{"compound": "CuZnS₂(11-20) surface", "space_group": "P3m1", "system": "7.3 Å thick film", "method": "PBE+D4", "E_vac − E_F [eV]": 5.82}
{"compound": "SnCu", "system": "(10-10)-oriented film, thickness ≈ 7 Å, Bi substituted for the outermost Sn", "method": "DFT (PBE)", "E_vac − E_F [eV]": 4.29}
{"compound": "Al₂BN₃", "system": "neutral missing nitrogen atom (VN) in a sheet, 24-atom supercell", "method": "DFT (PBEsol)", "E_vac − E_F [eV]": 2.57}
{"compound": "Ge₂TeSSe₂", "system": "2D sheet", "method": "DFT (PBE)", "E_vac − E_F [eV]": 5.26}
{"compound": "C54 TiSi₂(0 0 1) surface", "space_group": "Fddd", "system": "4.3 Å thick film", "method": "DFT-LDA", "E_vac − E_F [eV]": 4.22, "measured": "TiSi2 (Fddd): work function = 3.95 eV"}
{"compound": "TiTaAl₄(1 0 0) surface", "space_group": "P2/m", "system": "18.1 Å thick film", "method": "DFT-LDA", "E_vac − E_F [eV]": 4.33}
{"compound": "NbW₂S₆", "system": "2D sheet", "method": "r2SCAN+SOC", "E_vac − E_F [eV]": 5.92}
{"compound": "MoGeSi(0 0 1) surface", "space_group": "Cmcm", "system": "7.0 Å thick film", "method": "optB88-vdW", "E_vac − E_F [eV]": 4.26}
{"compound": "ordered PtGe₀.₅Si₀.₅(1 0 0) surface", "space_group": "Pmn2₁", "system": "3.7 Å thick film", "method": "DFT (PBE)", "E_vac − E_F [eV]": 4.84}
{"compound": "Pt2GaSb", "space_group": "Pmn21", "system": "(100) surface, 3.8 Å film", "method": "WC", "E_vac − E_F [eV]": 4.38}
{"compound": "tetrataenite (NiFe)", "system": "(1 1 0) face, 8.7 Å thick film", "method": "RPBE", "E_vac − E_F [eV]": 4.43}
{"compound": "Ta₃V₂C₅(0 0 1) surface", "space_group": "Immm", "system": "7.7 Å thick film", "method": "DFT (PBEsol)", "E_vac − E_F [eV]": 4.21}
{"compound": "WRuO₄(1 0 0) surface", "space_group": "Cmmm", "system": "13.5 Å thick film", "method": "DFT (PBEsol)", "E_vac − E_F [eV]": 5.61}
{"compound": "NbMoN₂(11-20) surface", "space_group": "P-6m2", "system": "4.4 Å thick film", "method": "DFT (PBEsol)", "E_vac − E_F [eV]": 4.08}
{"compound": "TaP(11-20) surface", "space_group": "P-6m2", "system": "16.4 Å thick film", "method": "RPBE", "E_vac − E_F [eV]": 4.01}
{"compound": "MnZnS₂", "system": "(110)-oriented film, t_film ≈ 7 Å, surface ∥ parent {100}_cubic, outermost Mn → Mg", "method": "DFT (PBE)", "remark": "doubtful", "E_vac − E_F [eV]": 4.17}